First-principles data

gaseous ZnEt(NEt2), name: (diethylamido)(ethyl)zinc by binary-encounter-Bethe (BEB) theory on Hartree-Fock orbitals with an ωB97M-V threshold (remark: not checked against measurements) => electron-impact ionization rate coefficient (Maxwellian electrons, kT = 2 eV) 8.3e-16 m³/s, electron-impact ionization rate coefficient (Maxwellian electrons, kT = 3 eV) 5.1e-15 m³/s, electron-impact ionization rate coefficient (Maxwellian electrons, kT = 5 eV) 2.9e-14 m³/s, electron-impact ionization rate coefficient (Maxwellian electrons, kT = 10 eV) 1.5e-13 m³/s
gaseous SiEt3, name: triethylsilicon by binary-encounter-Bethe (BEB) theory on Hartree-Fock orbitals with an ωB97M-V threshold (remark: not checked against measurements) => electron-impact ionization rate coefficient (Maxwellian electrons, kT = 2 eV) 9e-16 m³/s, electron-impact ionization rate coefficient (Maxwellian electrons, kT = 3 eV) 5.2e-15 m³/s, electron-impact ionization rate coefficient (Maxwellian electrons, kT = 5 eV) 2.9e-14 m³/s, electron-impact ionization rate coefficient (Maxwellian electrons, kT = 10 eV) 1.4e-13 m³/s
gaseous MoCl5(SMe2), name: pentachloro(dimethyl sulfide)molybdenum by binary-encounter-Bethe (BEB) theory on Hartree-Fock orbitals with an ωB97M-V threshold (remark: not checked against measurements; its ionization threshold is unsure; Hartree-Fock's electronic state may differ from DFT's) => electron-impact ionization rate coefficient (Maxwellian electrons, kT = 2 eV) 5.8e-16 m³/s, electron-impact ionization rate coefficient (Maxwellian electrons, kT = 3 eV) 5e-15 m³/s, electron-impact ionization rate coefficient (Maxwellian electrons, kT = 5 eV) 3.5e-14 m³/s, electron-impact ionization rate coefficient (Maxwellian electrons, kT = 10 eV) 1.9e-13 m³/s
gaseous PtCl(CO), name: carbonylchloroplatinum by binary-encounter-Bethe (BEB) theory on Hartree-Fock orbitals with an ωB97M-V threshold (remark: not checked against measurements; Hartree-Fock's electronic state may differ from DFT's) => electron-impact ionization rate coefficient (Maxwellian electrons, kT = 2 eV) 2.7e-16 m³/s, electron-impact ionization rate coefficient (Maxwellian electrons, kT = 3 eV) 2.3e-15 m³/s, electron-impact ionization rate coefficient (Maxwellian electrons, kT = 5 eV) 1.5e-14 m³/s, electron-impact ionization rate coefficient (Maxwellian electrons, kT = 10 eV) 7.7e-14 m³/s
gaseous Zr(NEt2), name: (diethylamido)zirconium by binary-encounter-Bethe (BEB) theory on Hartree-Fock orbitals with an ωB97M-V threshold (remark: not checked against measurements; Hartree-Fock's electronic state may differ from DFT's; a ground state's spin is unsure) => electron-impact ionization rate coefficient (Maxwellian electrons, kT = 2 eV) 3.7e-15 m³/s, electron-impact ionization rate coefficient (Maxwellian electrons, kT = 3 eV) 1.4e-14 m³/s, electron-impact ionization rate coefficient (Maxwellian electrons, kT = 5 eV) 5.1e-14 m³/s, electron-impact ionization rate coefficient (Maxwellian electrons, kT = 10 eV) 1.8e-13 m³/s
gaseous TaH5, name: tantalum pentahydride by binary-encounter-Bethe (BEB) theory on Hartree-Fock orbitals with an ωB97M-V threshold (remark: not checked against measurements; Hartree-Fock's electronic state may differ from DFT's) => electron-impact ionization rate coefficient (Maxwellian electrons, kT = 2 eV) 2e-16 m³/s, electron-impact ionization rate coefficient (Maxwellian electrons, kT = 3 eV) 1.8e-15 m³/s, electron-impact ionization rate coefficient (Maxwellian electrons, kT = 5 eV) 1.2e-14 m³/s, electron-impact ionization rate coefficient (Maxwellian electrons, kT = 10 eV) 6e-14 m³/s
gaseous SiCl2(NiPr2), name: dichloro(diisopropylamido)silicon by binary-encounter-Bethe (BEB) theory on Hartree-Fock orbitals with an ωB97M-V threshold (remark: not checked against measurements) => electron-impact ionization rate coefficient (Maxwellian electrons, kT = 2 eV) 6.2e-16 m³/s, electron-impact ionization rate coefficient (Maxwellian electrons, kT = 3 eV) 4.6e-15 m³/s, electron-impact ionization rate coefficient (Maxwellian electrons, kT = 5 eV) 3.1e-14 m³/s, electron-impact ionization rate coefficient (Maxwellian electrons, kT = 10 eV) 1.7e-13 m³/s
gaseous tmeda, name: tetramethylethylenediamine by binary-encounter-Bethe (BEB) theory on Hartree-Fock orbitals with an ωB97M-V threshold (remark: not checked against measurements) => electron-impact ionization rate coefficient (Maxwellian electrons, kT = 2 eV) 5.6e-16 m³/s, electron-impact ionization rate coefficient (Maxwellian electrons, kT = 3 eV) 3.9e-15 m³/s, electron-impact ionization rate coefficient (Maxwellian electrons, kT = 5 eV) 2.5e-14 m³/s, electron-impact ionization rate coefficient (Maxwellian electrons, kT = 10 eV) 1.3e-13 m³/s
gaseous Zr(OEt)3, name: triethoxozirconium by binary-encounter-Bethe (BEB) theory on Hartree-Fock orbitals with an ωB97M-V threshold (remark: not checked against measurements; Hartree-Fock's electronic state may differ from DFT's) => electron-impact ionization rate coefficient (Maxwellian electrons, kT = 2 eV) 1.3e-15 m³/s, electron-impact ionization rate coefficient (Maxwellian electrons, kT = 3 eV) 6.5e-15 m³/s, electron-impact ionization rate coefficient (Maxwellian electrons, kT = 5 eV) 3.4e-14 m³/s, electron-impact ionization rate coefficient (Maxwellian electrons, kT = 10 eV) 1.7e-13 m³/s
gaseous BMe2I, name: iododimethylborane by binary-encounter-Bethe (BEB) theory on Hartree-Fock orbitals with an ωB97M-V threshold (remark: not checked against measurements) => electron-impact ionization rate coefficient (Maxwellian electrons, kT = 2 eV) 5.1e-16 m³/s, electron-impact ionization rate coefficient (Maxwellian electrons, kT = 3 eV) 3.7e-15 m³/s, electron-impact ionization rate coefficient (Maxwellian electrons, kT = 5 eV) 2.2e-14 m³/s, electron-impact ionization rate coefficient (Maxwellian electrons, kT = 10 eV) 1e-13 m³/s
gaseous RuCl2(OH), name: dichloro(hydroxo)ruthenium by binary-encounter-Bethe (BEB) theory on Hartree-Fock orbitals with an ωB97M-V threshold (remark: not checked against measurements; Hartree-Fock's electronic state may differ from DFT's; a ground state's spin is unsure) => electron-impact ionization rate coefficient (Maxwellian electrons, kT = 2 eV) 1.8e-16 m³/s, electron-impact ionization rate coefficient (Maxwellian electrons, kT = 3 eV) 1.8e-15 m³/s, electron-impact ionization rate coefficient (Maxwellian electrons, kT = 5 eV) 1.3e-14 m³/s, electron-impact ionization rate coefficient (Maxwellian electrons, kT = 10 eV) 7.6e-14 m³/s
gaseous WClBr3, name: tribromochlorotungsten by binary-encounter-Bethe (BEB) theory on Hartree-Fock orbitals with an ωB97M-V threshold (remark: not checked against measurements; Hartree-Fock's electronic state may differ from DFT's) => electron-impact ionization rate coefficient (Maxwellian electrons, kT = 2 eV) 5.9e-16 m³/s, electron-impact ionization rate coefficient (Maxwellian electrons, kT = 3 eV) 4.4e-15 m³/s, electron-impact ionization rate coefficient (Maxwellian electrons, kT = 5 eV) 2.8e-14 m³/s, electron-impact ionization rate coefficient (Maxwellian electrons, kT = 10 eV) 1.4e-13 m³/s
gaseous AlH(OH2), name: aquahydridoaluminium by binary-encounter-Bethe (BEB) theory on Hartree-Fock orbitals with an ωB97M-V threshold (remark: not checked against measurements; a structure keeps a stray imaginary mode) => electron-impact ionization rate coefficient (Maxwellian electrons, kT = 2 eV) 1.6e-15 m³/s, electron-impact ionization rate coefficient (Maxwellian electrons, kT = 3 eV) 7e-15 m³/s, electron-impact ionization rate coefficient (Maxwellian electrons, kT = 5 eV) 2.6e-14 m³/s, electron-impact ionization rate coefficient (Maxwellian electrons, kT = 10 eV) 8.3e-14 m³/s
gaseous PBr3, name: phosphorus tribromide by binary-encounter-Bethe (BEB) theory on Hartree-Fock orbitals with an ωB97M-V threshold (remark: not checked against measurements) => electron-impact ionization rate coefficient (Maxwellian electrons, kT = 2 eV) 4.1e-16 m³/s, electron-impact ionization rate coefficient (Maxwellian electrons, kT = 3 eV) 3.5e-15 m³/s, electron-impact ionization rate coefficient (Maxwellian electrons, kT = 5 eV) 2.3e-14 m³/s, electron-impact ionization rate coefficient (Maxwellian electrons, kT = 10 eV) 1.1e-13 m³/s
gaseous SiF(OSiH3), name: fluoro(siloxo)silicon by binary-encounter-Bethe (BEB) theory on Hartree-Fock orbitals with an ωB97M-V threshold (remark: not checked against measurements) => electron-impact ionization rate coefficient (Maxwellian electrons, kT = 2 eV) 1.6e-16 m³/s, electron-impact ionization rate coefficient (Maxwellian electrons, kT = 3 eV) 1.4e-15 m³/s, electron-impact ionization rate coefficient (Maxwellian electrons, kT = 5 eV) 9.9e-15 m³/s, electron-impact ionization rate coefficient (Maxwellian electrons, kT = 10 eV) 5.5e-14 m³/s
gaseous GaMe2(SiCl3), name: dimethyl(trichlorosilyl)gallium by binary-encounter-Bethe (BEB) theory on Hartree-Fock orbitals with an ωB97M-V threshold (remark: not checked against measurements) => electron-impact ionization rate coefficient (Maxwellian electrons, kT = 2 eV) 4e-16 m³/s, electron-impact ionization rate coefficient (Maxwellian electrons, kT = 3 eV) 3.5e-15 m³/s, electron-impact ionization rate coefficient (Maxwellian electrons, kT = 5 eV) 2.5e-14 m³/s, electron-impact ionization rate coefficient (Maxwellian electrons, kT = 10 eV) 1.4e-13 m³/s
gaseous GeH2(OMe), name: dihydrido(methoxo)germanium by binary-encounter-Bethe (BEB) theory on Hartree-Fock orbitals with an ωB97M-V threshold (remark: not checked against measurements) => electron-impact ionization rate coefficient (Maxwellian electrons, kT = 2 eV) 3.1e-16 m³/s, electron-impact ionization rate coefficient (Maxwellian electrons, kT = 3 eV) 2e-15 m³/s, electron-impact ionization rate coefficient (Maxwellian electrons, kT = 5 eV) 1.2e-14 m³/s, electron-impact ionization rate coefficient (Maxwellian electrons, kT = 10 eV) 5.9e-14 m³/s
gaseous TiCl4(OMe2), name: tetrachloro(dimethyl ether)titanium by binary-encounter-Bethe (BEB) theory on Hartree-Fock orbitals with an ωB97M-V threshold (remark: not checked against measurements; Hartree-Fock's electronic state may differ from DFT's) => electron-impact ionization rate coefficient (Maxwellian electrons, kT = 2 eV) 3.1e-16 m³/s, electron-impact ionization rate coefficient (Maxwellian electrons, kT = 3 eV) 3.1e-15 m³/s, electron-impact ionization rate coefficient (Maxwellian electrons, kT = 5 eV) 2.4e-14 m³/s, electron-impact ionization rate coefficient (Maxwellian electrons, kT = 10 eV) 1.4e-13 m³/s
gaseous PF2Cl, name: chlorodifluorophosphine by binary-encounter-Bethe (BEB) theory on Hartree-Fock orbitals with an ωB97M-V threshold (remark: not checked against measurements) => electron-impact ionization rate coefficient (Maxwellian electrons, kT = 2 eV) 7.6e-17 m³/s, electron-impact ionization rate coefficient (Maxwellian electrons, kT = 3 eV) 8e-16 m³/s, electron-impact ionization rate coefficient (Maxwellian electrons, kT = 5 eV) 6.4e-15 m³/s, electron-impact ionization rate coefficient (Maxwellian electrons, kT = 10 eV) 4e-14 m³/s
gaseous Pd(acac)2, name: bis(acetylacetonato)palladium by binary-encounter-Bethe (BEB) theory on Hartree-Fock orbitals with an ωB97M-V threshold (remark: not checked against measurements; Hartree-Fock's electronic state may differ from DFT's) => electron-impact ionization rate coefficient (Maxwellian electrons, kT = 2 eV) 7.2e-16 m³/s, electron-impact ionization rate coefficient (Maxwellian electrons, kT = 3 eV) 5.3e-15 m³/s, electron-impact ionization rate coefficient (Maxwellian electrons, kT = 5 eV) 3.5e-14 m³/s, electron-impact ionization rate coefficient (Maxwellian electrons, kT = 10 eV) 1.9e-13 m³/s
gaseous LaCp2, name: bis(cyclopentadienyl)lanthanum by binary-encounter-Bethe (BEB) theory on Hartree-Fock orbitals with an ωB97M-V threshold (remark: not checked against measurements; Hartree-Fock's electronic state may differ from DFT's) => electron-impact ionization rate coefficient (Maxwellian electrons, kT = 2 eV) 7.6e-15 m³/s, electron-impact ionization rate coefficient (Maxwellian electrons, kT = 3 eV) 2.4e-14 m³/s, electron-impact ionization rate coefficient (Maxwellian electrons, kT = 5 eV) 7.9e-14 m³/s, electron-impact ionization rate coefficient (Maxwellian electrons, kT = 10 eV) 2.6e-13 m³/s
gaseous CrO2H2, name: dihydridodioxochromium by binary-encounter-Bethe (BEB) theory on Hartree-Fock orbitals with an ωB97M-V threshold (remark: not checked against measurements; its ionization threshold is unsure; Hartree-Fock's electronic state may differ from DFT's) => electron-impact ionization rate coefficient (Maxwellian electrons, kT = 2 eV) 4.5e-17 m³/s, electron-impact ionization rate coefficient (Maxwellian electrons, kT = 3 eV) 5.6e-16 m³/s, electron-impact ionization rate coefficient (Maxwellian electrons, kT = 5 eV) 5.1e-15 m³/s, electron-impact ionization rate coefficient (Maxwellian electrons, kT = 10 eV) 3.4e-14 m³/s
gaseous HfCl3(NHMe), name: trichloro(methylamido)hafnium by binary-encounter-Bethe (BEB) theory on Hartree-Fock orbitals with an ωB97M-V threshold (remark: not checked against measurements; Hartree-Fock's electronic state may differ from DFT's) => electron-impact ionization rate coefficient (Maxwellian electrons, kT = 2 eV) 2.8e-16 m³/s, electron-impact ionization rate coefficient (Maxwellian electrons, kT = 3 eV) 2.7e-15 m³/s, electron-impact ionization rate coefficient (Maxwellian electrons, kT = 5 eV) 2.1e-14 m³/s, electron-impact ionization rate coefficient (Maxwellian electrons, kT = 10 eV) 1.2e-13 m³/s
gaseous FeCpEt(CO), name: carbonyl(cyclopentadienyl)(ethyl)iron by binary-encounter-Bethe (BEB) theory on Hartree-Fock orbitals with an ωB97M-V threshold (remark: not checked against measurements; Hartree-Fock's electronic state may differ from DFT's; a ground state's spin is unsure) => electron-impact ionization rate coefficient (Maxwellian electrons, kT = 2 eV) 1.2e-15 m³/s, electron-impact ionization rate coefficient (Maxwellian electrons, kT = 3 eV) 6.3e-15 m³/s, electron-impact ionization rate coefficient (Maxwellian electrons, kT = 5 eV) 3.1e-14 m³/s, electron-impact ionization rate coefficient (Maxwellian electrons, kT = 10 eV) 1.5e-13 m³/s
gaseous WSF3, name: trifluorosulfidotungsten by binary-encounter-Bethe (BEB) theory on Hartree-Fock orbitals with an ωB97M-V threshold (remark: not checked against measurements; Hartree-Fock's electronic state may differ from DFT's) => electron-impact ionization rate coefficient (Maxwellian electrons, kT = 2 eV) 1.9e-16 m³/s, electron-impact ionization rate coefficient (Maxwellian electrons, kT = 3 eV) 1.5e-15 m³/s, electron-impact ionization rate coefficient (Maxwellian electrons, kT = 5 eV) 1e-14 m³/s, electron-impact ionization rate coefficient (Maxwellian electrons, kT = 10 eV) 5.6e-14 m³/s
gaseous [CuBr]2, name: copper monobromide dimer by binary-encounter-Bethe (BEB) theory on Hartree-Fock orbitals with an ωB97M-V threshold (remark: not checked against measurements; Hartree-Fock's electronic state may differ from DFT's) => electron-impact ionization rate coefficient (Maxwellian electrons, kT = 2 eV) 3.7e-16 m³/s, electron-impact ionization rate coefficient (Maxwellian electrons, kT = 3 eV) 2.9e-15 m³/s, electron-impact ionization rate coefficient (Maxwellian electrons, kT = 5 eV) 1.8e-14 m³/s, electron-impact ionization rate coefficient (Maxwellian electrons, kT = 10 eV) 8.9e-14 m³/s
gaseous PMe2Ph, name: dimethyl(phenyl)phosphine by binary-encounter-Bethe (BEB) theory on Hartree-Fock orbitals with an ωB97M-V threshold (remark: not checked against measurements) => electron-impact ionization rate coefficient (Maxwellian electrons, kT = 2 eV) 9.2e-16 m³/s, electron-impact ionization rate coefficient (Maxwellian electrons, kT = 3 eV) 5.9e-15 m³/s, electron-impact ionization rate coefficient (Maxwellian electrons, kT = 5 eV) 3.3e-14 m³/s, electron-impact ionization rate coefficient (Maxwellian electrons, kT = 10 eV) 1.6e-13 m³/s
gaseous Ru(OAc)2, name: bis(acetato)ruthenium by binary-encounter-Bethe (BEB) theory on Hartree-Fock orbitals with an ωB97M-V threshold (remark: not checked against measurements; Hartree-Fock's electronic state may differ from DFT's) => electron-impact ionization rate coefficient (Maxwellian electrons, kT = 2 eV) 2.5e-16 m³/s, electron-impact ionization rate coefficient (Maxwellian electrons, kT = 3 eV) 2.2e-15 m³/s, electron-impact ionization rate coefficient (Maxwellian electrons, kT = 5 eV) 1.7e-14 m³/s, electron-impact ionization rate coefficient (Maxwellian electrons, kT = 10 eV) 1e-13 m³/s
gaseous Cu(acac)(SMe2), name: (acetylacetonato)(dimethyl sulfide)copper by binary-encounter-Bethe (BEB) theory on Hartree-Fock orbitals with an ωB97M-V threshold (remark: not checked against measurements; its ionization threshold is unsure; Hartree-Fock's electronic state may differ from DFT's) => electron-impact ionization rate coefficient (Maxwellian electrons, kT = 2 eV) 8.8e-16 m³/s, electron-impact ionization rate coefficient (Maxwellian electrons, kT = 3 eV) 5.3e-15 m³/s, electron-impact ionization rate coefficient (Maxwellian electrons, kT = 5 eV) 3e-14 m³/s, electron-impact ionization rate coefficient (Maxwellian electrons, kT = 10 eV) 1.5e-13 m³/s
gaseous MoO(OH), name: hydroxooxomolybdenum by binary-encounter-Bethe (BEB) theory on Hartree-Fock orbitals with an ωB97M-V threshold (remark: not checked against measurements; Hartree-Fock's electronic state may differ from DFT's) => electron-impact ionization rate coefficient (Maxwellian electrons, kT = 2 eV) 3e-16 m³/s, electron-impact ionization rate coefficient (Maxwellian electrons, kT = 3 eV) 1.9e-15 m³/s, electron-impact ionization rate coefficient (Maxwellian electrons, kT = 5 eV) 1.1e-14 m³/s, electron-impact ionization rate coefficient (Maxwellian electrons, kT = 10 eV) 5.1e-14 m³/s
gaseous SnH3(SiMe3), name: trihydrido(trimethylsilyl)tin by binary-encounter-Bethe (BEB) theory on Hartree-Fock orbitals with an ωB97M-V threshold (remark: not checked against measurements) => electron-impact ionization rate coefficient (Maxwellian electrons, kT = 2 eV) 4.9e-16 m³/s, electron-impact ionization rate coefficient (Maxwellian electrons, kT = 3 eV) 3.9e-15 m³/s, electron-impact ionization rate coefficient (Maxwellian electrons, kT = 5 eV) 2.5e-14 m³/s, electron-impact ionization rate coefficient (Maxwellian electrons, kT = 10 eV) 1.3e-13 m³/s
gaseous SnF2Cl, name: chlorodifluorotin by binary-encounter-Bethe (BEB) theory on Hartree-Fock orbitals with an ωB97M-V threshold (remark: not checked against measurements) => electron-impact ionization rate coefficient (Maxwellian electrons, kT = 2 eV) 8.2e-17 m³/s, electron-impact ionization rate coefficient (Maxwellian electrons, kT = 3 eV) 8.6e-16 m³/s, electron-impact ionization rate coefficient (Maxwellian electrons, kT = 5 eV) 7e-15 m³/s, electron-impact ionization rate coefficient (Maxwellian electrons, kT = 10 eV) 4.4e-14 m³/s